Simulation summary

Within rev-vdW-DF2, trigonal InGeTe₃ in P-31m is found to have a volume of 32 Å³/atom.
Within r2SCAN meta-GGA, rhombohedral HgZn₄S₂Te₃ in R3m (-1% biaxial strain in the (0001) plane) is found to have an energy relative to the unstrained cell of 1.748 meV/atom and a mean in-plane stress, positive in tension of -1.029 GPa.
trigonal CrNb₂CN₂ in P-3m1 was studied in r2SCAN meta-GGA, where its formation energy equals -0.9 eV/atom.
Within r2SCAN meta-GGA, MoRu8 in I4/mmm is found to have a density of states within about 0.2 eV of the Fermi level of 1.099 states/eV per atom.
Within r2SCAN+D3(BJ)+SOC, triclinic C₈H₂₈F₆N₂O₄V₂ in P-1 is found to have a magnetic moment of 0.0 μB/atom.
CaCoPd2Ga4 in R-3m (on the lattice of CaCoNi2Ga4) was studied in PBEsol+DMFT, where its largest lasting moment of a d shell in the paramagnet equals 0.328 μB, its largest instantaneous moment of a d shell equals 1.389 μB and its mass enhancement of the quasiparticles equals 1.286.
Within DFT (PBEsol), monoclinic Ge₂TeS₃ in C2 (-1% uniaxial strain along [010]) is found to have an electron effective mass of 0.50 m_e.
Within r2SCAN meta-GGA, monoclinic Al₅N₃As₂ in C2 is found to have a calculated band gap of 1.4 eV.
Within vdW-DF3-opt1, tetragonal Ag₈Zr in I4/mmm is found to have a volume of 18 Å³/atom.
rhombohedral Zn₃ScInSe₆ in R3 was studied in DFT (PBEsol), where its electron effective mass equals 0.18 m_e.
Within r2SCAN+D3(BJ), monoclinic W₂V₂S₅Te₃ in Pm is found to have a density of states within about 0.4 eV of the Fermi level of 0.502 states/eV per atom.
Within PET-OMat-S (machine-learned potential), monoclinic MgRhSi₂ in P2₁/m (remark: without LO-TO splitting) is found to have a highest zone-center phonon of 463 cm-1.
Within DFT-LDA, infinite-layer SrCuO₂ is found to have a density of states within about 0.2 eV of the Fermi level of 0.174 states/eV per atom and a mean Fermi velocity of 6.821 10⁵ m/s.
MgCdZn2O4 in P3m1 was studied in HSE06@PBE, where its calculated smallest direct gap equals 1.975 eV.
Within PET-OMat-S (machine-learned potential), tetragonal YCr₂Ga₂ in I4/mmm is found to have a lowest optical phonon at the zone centre (negative if imaginary) of -26.52 cm⁻¹.
orthorhombic HfO₃ in Cmcm (-1% biaxial strain in the (010) plane) was studied in MS0, where its median energy of the optical transitions equals 10.12 eV.
tetragonal Sc₅PtAg₄ in P4/mmm was studied in DFT (PBEsol), where its elastic constant C44 equals 49.89 GPa, its Poisson's ratio (Hill average) equals 0.328, its longitudinal speed of sound in a polycrystal equals 4.527 km/s, its transverse speed of sound in a polycrystal equals 2.292 km/s and its elastic Debye temperature equals 287.0 K.
tetragonal CsNa₂NbSe₄ in I-42m was studied in HSE06 hybrid DFT, where its formation energy equals -1.2 eV/atom.
tetragonal Sn₂O in P4₂/mnm was studied in DFT (PBEsol), where its volume equals 20 Å³/atom.
Within RPA@r2SCAN, hexagonal AuNiS₂ in P6₃/mmc is found to have a formation energy of -0.3 eV/atom.
Within HSE06+D3(BJ), C28H22O2S4 in P21/c (at 1.5 GPa) (remark: doubtful: the cell isn't fully relaxed) is found to have a lowest optical phonon at the zone centre (negative if imaginary) of 17.08 cm⁻¹.
trigonal Sn₂S₃Se in P3m1 (+1% biaxial strain in the (0001) plane) was studied in rev-vdW-DF2, where its volume equals 24 Å³/atom.
Within RPA@r2SCAN, trigonal NaCrS₂ in P-3m1 (remark: doubtful: it includes the strain energy of another functional's geometry) is found to have a formation energy of -1.3 eV/atom.
Within OFR2, orthorhombic HfZrMo₆N₈ in Fmmm is found to have a calculated band gap of 0.0 eV.
rhombohedral Ru₂Co₃Si₁₀ in R-3m was studied in AM05, where its density of states within about 0.4 eV of the Fermi level equals 0.360 states/eV per atom.
Within r2SCAN+D3(BJ), orthorhombic C₄H₁₆Cl₆N₂Pt in Immm (-2.4% uniaxial strain along [100], other dimensions held) (remark: doubtful) is found to have a hole mass (harmonic mean over directions) of 4.696 m_e.
tetragonal Zr₈C₄O in P-4m2 (+0.5% biaxial strain in the (001) plane) was studied in DFT-LDA, where its calculated band gap equals 0.0 eV.
monoclinic Ca₂Ni₂GaSn₃ in Cm (at 0.5 GPa) was studied in MACE-MPA-0 (machine-learned potential), where its volume equals 21 Å³/atom.
Within PBEsol+SOC, tetragonal SrGdF₅ in P4/mmm is found to have a largest spin moment on one atom of 6.751 μB and a largest orbital moment on one atom, in size of 0.014 μB.
Within r2SCAN+rVV10, TaIrNi2 in P4/mmm is found to have a density of states within about 0.2 eV of the Fermi level of 0.322 states/eV per atom and a mean Fermi velocity of 2.828 10⁵ m/s.
triclinic BaAu₂SiS₃Se in P1 was studied in SG4, where its formation energy equals -0.8 eV/atom.
monoclinic Sc₅Co in C2/m was studied in PET-OMat-S (machine-learned potential), where its volume equals 22 Å³/atom.